DFT results

| Formula | Method | Result |
|---|---|---|
| tetragonal MgSiAs<sub>2</sub>(110)/rhombohedral RbLuSe<sub>2</sub>(10-11) | r2SCAN+rVV10 | ideal work of separation 0.406 J m-2; shortest nearest-neighbour distance across the interface 2.36 Å; interface dipole Δ 1.60 eV |
| tetragonal Ta<sub>2</sub>Si(112)/cubic NiSi<sub>2</sub>(111) | r2SCAN+rVV10 | ideal work of separation 3.50 J m-2; shortest nearest-neighbour distance across the interface 2.37 Å; work function of Ta<sub>2</sub>Si minus that of NiSi<sub>2</sub> -0.838 eV |